Simulation summary

formula & symmetry & functional & elastic Debye temperature [K] \\
\hline
Cs3TlGa2O6 & C2/m & HSE06 & 267.8 \\
monoclinic scandium aluminate & P21/m, monoclinic & PBEsol & 677.9 \\
orthorhombic La3Pt3InSn2 & Amm2, orthorhombic & r2SCAN & 241.7 \\
monoclinic Mg3SeTe2 & Cc, monoclinic & PBEsol & 198.5 \\
cubic Hg3PbTe4 & Pm-3m, cubic & PET-OMat-S (machine-learned potential) & 134.9 \\
triclinic CaNi2In2 & P-1, triclinic & r2SCAN & 251.8 \\
monoclinic Ru2Rh3Pt2 & C2/m, monoclinic & PBEsol & 463.8 \\
monoclinic ordered In0.4Al0.6P0.4As0.6 & C2, monoclinic & PET-OMAD-S (machine-learned potential) & 325.3 \\
tetragonal Fr2AgAuCl6 & I4/mmm, tetragonal & PBEsol & 138.6 \\
BaCdOPo & P63mc & PBEsol & 172.1 \\
Na8Mo2N4S3O & P1 & PET-MAD-S 1.6 (machine-learned potential) & 291.9 \\
rhombohedral ordered Mg0.5Zn0.5TiO3 & R3, rhombohedral & PBEsol & 623.4 \\
tetragonal Sr4SbAsBr2 & I-4m2, tetragonal & HSE06 & 203.0 \\
Zn8Se4Te3S & R3m & Stillinger-Weber (force field) & 290.8 \\
monoclinic Ag2CdSnTe3Se & Cm, monoclinic & PET-OMat-S+D3(BJ) (machine-learned potential) & 143.5 \\
orthorhombic Ca2BiPO6 & Cmc21, orthorhombic & MACE-MPA-0+D3(BJ) (machine-learned potential) & 365.1 \\
hexagonal KAgLa2Cd2F12 & P-6, hexagonal & PET-MAD-S 1.6 (machine-learned potential) & 287.8 \\
orthorhombic ordered Sn1.5Ge2.5C & Imm2, orthorhombic & PET-OMAD-S (machine-learned potential) & 272.9 \\
orthorhombic PtPd5GeSi2 & Amm2, orthorhombic & PBEsol & 301.0 \\
rhombohedral NaSrPb3B3N6 & R-3m, rhombohedral & r2SCAN & 332.6 \\
Zr3CoBi & P21/m & PBEsol & 275.6 \\
tetragonal ordered NiZr0.875Ti0.125 & I4/mmm, tetragonal & EAM (force field) & 343.5 \\
orthorhombic LaCuIn3 & Fmm2, orthorhombic & HSE06 & 238.3 \\
FrCsH2O2 & Cm & r2SCAN & 168.8 \\
ScRhPtSn & I-4m2 & PBEsol & 305.1 \\
Mo2InGaO8 & C2 & MACE-MPA-0 (machine-learned potential) & 438.5 \\
BeAg2SnS4 & I-4 & PBEsol & 260.2 \\
VWO5 & C2/c & PET-OMat-S (machine-learned potential) & 349.4 \\
monoclinic LaCu3P2 & C2/m, monoclinic & PBEsol & 338.2 \\
orthorhombic Ba3Pd2Ga2 & Immm, orthorhombic & PBEsol & 142.3 \\
monoclinic ordered Ga0.2Al0.8P0.2As0.8 & Cm, monoclinic & PET-OMAD-S (machine-learned potential) & 368.1 \\
monoclinic SnPbGe6Se6Te2 & Pm, monoclinic & MACE-MPA-0 (machine-learned potential) & 157.1 \\